Ni3PtSiGe3 (Pm, no. 6), -3.6% biaxial strain parallel to (001), zero out-of-plane strain by PBE → calculated bandgap 0.00 eV
wurtzite ZnSe (P63mc) by GW (G0W0 from PBE) → calculated bandgap 2.45 eV; vs experimental value: band gap 2.8 eV (wurtzite, 300 K, direct)
PbAl2BaO6 (R32, no. 155) by optB86b-vdW → calculated bandgap 0.00 eV
NaLaTi2O6 (Fm-3m), at 12 GPa by HSE06 → calculated bandgap 3.36 eV
MoZrHf2O8 (P2, no. 3) by PBE → calculated bandgap 0.00 eV
SiSn (Pmma), -1.5% biaxial strain in the (001) plane by PBE → calculated bandgap 0.00 eV
Al3Ga5N8 (Cm, no. 8), uniaxially strained by +0.75% along [001] by PBE+D4 → calculated bandgap 2.71 eV
NaRbHI (P4mm, no. 99), uniaxially strained by -1% along [001] by GW (G0W0 from LDA) → calculated bandgap 5.26 eV